First-principles data

monoclinic cadmium(II) hydroxide in Cm by r²SCAN => E_hull 0.0 meV atom⁻¹, E_coh per atom 3.44 eV atom⁻¹, density 4.87 g/cm³ [experiment: density = 4814 kg/m³ (γ, 293 K)]